compound & symmetry & system & functional & remark & highest zone-center phonon [cm⁻¹] \\
\hline
Al$_5$P$_3$As$_2$ & R3m & - & PBE & without LO-TO splitting & 452 \\
BiAlS3 & P21/m & - & PET-OMat-S (machine-learned potential) & without LO-TO splitting & 408 \\
As$_2$SeTe$_2$ & - & 2D form & PBEsol & without LO-TO splitting & 227 \\
PbMgSSe & R3m & - & PBE & without LO-TO splitting & 325 \\